According to GGA-PBE, a neutral Mn vacancy in rutile MnF2 [P42/mnm] (24-atom cell, Mn-rich) has an E_form of 2.38 eV.
Experiment gives FeAs2 (Pnnm) a band gap of 0.2 eV (marcasite). According to r2SCAN+rVV10, FeAs2 [Pnnm] has a calculated largest gap near EF of 0.516 eV and a calculated HOMO-LUMO energy gap ΔEHL of 0.516 eV.
At the GGA-PBEsol level, MgC2 [I4/mmm] shows a calculated band gap Eg of 1.78 eV.
According to AM05, the neutral Li_i defect in Ge11Si [P1] (Si-rich environment, 36 atoms per supercell) (remark: doubtful: it includes the strain energy of another functional's geometry) has an E_form of 0.17 eV.
At the GGA-PBEsol level, the (110) facet of ordered Cs0.5Rb0.5Cl [P4/mmm] (d_slab = 13.5 Å) shows a surface energy γ of 0.09 J/m2.
According to GGA-PBEsol, the (100) facet of Ge2NiPd [Pmn21] (d_slab = 7.0 Å) has an average nearest-neighbour interatomic distance of 2.366 Å, an extent of the slab's atomic coordinates along the surface normal of 5.250 Å and a minimum interatomic distance of 2.290 Å.
According to GGA-PBEsol, a (110)-oriented film of Ca (thickness ≈ 14 Å, Mg substituted for the outermost Ca) has an average nearest-neighbour interatomic distance of 3.431 Å, a height difference Δz between the highest and lowest atoms of 10.31 Å and a shortest interatomic distance between a substituted site and the remainder of the film of 3.267 Å.
At the LAK level, the (100) facet of B3NP2 [Imm2] (d_slab = 7.5 Å) (remark: doubtful: it includes the strain energy of another functional's geometry) shows a surface energy γ of 1.15 J/m2.